DFT results

Compound; Space group; Case; Theory; Remark; Result
VNbLu₂O₈; No. 5; -; MS-PBEl; doubtful; m_h* (harmonic average over directions) 2.108 m0
NiVZr₆O₂; No. 38; -; r2SCAN; -; mean atomic volume 17 A^3/atom
Ba6RhPd2Au; R3; Zn substituting for Rh, 1 in 4; PBEsol; -; density of states N(E) averaged over approximately E_F ± 0.4 eV 0.644 states/eV per atom
A15-type V₃Ge; -; chromium substitutional on vanadium, 1 in 24; r2SCAN+SOC; -; density of states N(E) averaged over approximately E_F ± 0.4 eV 1.155 states/eV per atom
In₄NAs₂Sb; No. 160; neutral hydrogen interstitial, 32-atom cell, from the pure elements; MACE-MPA-0 (machine-learned potential); -; formation energy -1.7 eV
Zr₆ScN₈; No. 225; -; r2SCAN; doubtful; density of states N(E) averaged over approximately E_F ± 0.4 eV 0.167 states/eV per atom
Sn₂SrCs₂S₄; No. 12; -; r2SCAN; -; m_h* (harmonic average over directions) 0.673 m0
cobalt phosphoselenide; No. 198; neutral cobalt-on-phosphorus antisite, 48-atom cell; r2SCAN; -; "mean radial displacement of the defect's first coordination shell (positive outward) 0.014 angstrom; displacement d_max of the most displaced host atom 0.117 angstrom"
Sc4InGaN6; Pmm2; -; r2SCAN; -; "lattice parameter a 3.173 angstrom; lattice parameter b 4.529 angstrom; c-axis lattice parameter 9.500 angstrom"
Al₂Au₂U; No. 67; (110) surface, 4.3 Å film; MACE-MPA-0 (machine-learned potential); not the ground state; E_surf 1.1 J m⁻²
ZnC₄H₂O₄; No. 15; phosphorus substitutional on carbon (next to 1 H), 4.17% P; PBEsol; -; "net spin magnetisation per cell 1 μ_B; maximum local spin moment 0.134 μ_B"
Hf5NbIn2; I4/mmm; (100) surface, 8.7 Å film; HSE06; -; density of states N(E) averaged over approximately E_F ± 0.2 eV 0.805 states/eV per atom
CuAl₂; -; (010) thin film, about 8 Å thick ({110} on the underlying cubic axes), with Ru for the outermost Cu; PBEsol; doubtful; density of states N(E) averaged over approximately E_F ± 0.2 eV 0.388 states/eV per atom
Pt₄TaY₂Ge₃; No. 21; indium substitutional on germanium (5-fold site), 1 in 9; r2SCAN; -; substitution energy E_sub 0.9 eV
MoZnN₂; No. 186; (11-20) surface, 7.2 Å film; HSE06; doubtful: it includes the strain energy of another functional's geometry; E_surf 2.6 J m⁻²
LaZnSi; I41md; neutral H interstitial, 30-atom cell; WC; -; density of states N(E) averaged over approximately E_F ± 0.4 eV 0.573 states/eV per atom
iron disilicide; No. 64; cobalt substitutional on silicon (site 1 of 2), 1 in 16; r2SCAN; -; "lattice parameter a 9.796 angstrom; lattice parameter b 7.737 angstrom; c-axis lattice parameter 7.804 angstrom; average nearest-neighbor distance at the 9-coordinate dopant site 2.425 angstrom; relative change in volume per atom 0.857 %"
Ba7Sr4Ca; P-3m1; -; r2SCAN; -; "lattice parameter a 6.964 angstrom; c-axis lattice parameter 17.19 angstrom"
Fe2Pd6Ag; C2/m; (100) surface, 8.1 Å film; HSE12s; -; calculated energy gap 0.0 eV
CeRbSe₂; No. 166; (11-20) surface, 4.3 Å film; PBEsol; -; CBM depth below vacuum 2.8 eV
Cu₃Ag; No. 74; -; r2SCAN; -; E_form 0.1 eV atom⁻¹
Al₂Ca₂Se₅; No. 164; indium substitutional on aluminum, 1 in 8; r2SCAN+D3(BJ); -; "lattice parameter a 4.023 angstrom; c-axis lattice parameter 16.69 angstrom; average nearest-neighbor distance at the 4-coordinate dopant site 2.612 angstrom; relative change in volume per atom 1.340 %"
Mg4AlSn; P4/mmm; Hg substituting for Al, 1 in 4; HSE06; -; density of states N(E) averaged over approximately E_F ± 0.4 eV 0.269 states/eV per atom
Sc₅Si₃; No. 193; cadmium substitutional on scandium (15-fold site), 1 in 20; r2SCAN+SOC; doubtful: it includes the strain energy of another functional's geometry; substitution energy E_sub 1.6 eV